DFT results

Calculations on Zn$_3$In$_2$Te$_6$ (Cm, No. 8) (temperature: 300) with HSE06 yield a lattice part of the thermal conductivity parallel to c at 300 K (Boltzmann transport theory, HSE06 hybrid DFT) of 3.64 W m⁻¹ K⁻¹.
With HSE06, we obtain for MgHgZn$_2$S$_4$ (I-42m, No. 121) (temperature: 300) a lattice part of the thermal conductivity parallel to c at 300 K (Boltzmann transport theory, HSE06 hybrid DFT) of 4.37 W m⁻¹ K⁻¹.